Q: What does PBEsol ΔSCF on r2SCAN+rVV10 geometries give for a C atom (bonded to H and 2 C; one of 3 alike) of intact adsorbed pyridine on dried amorphous SiO2, with strained, exposed Si and 1.4 free OH per nm² (coverage 0.69 per nm²) (remark: not checked against measurements; one small patch, and a learned potential made the glass; the surface is metastable, as it has a lower form; less sure, as electrons probably drifted into a level that the hole pulls down)?
A: The core-level C 1s binding-energy shift (relative to C bonded to H and 2 C in gaseous pyridine, 1.39 and 1.39 Å from its heavy neighbours) is 1.19 eV.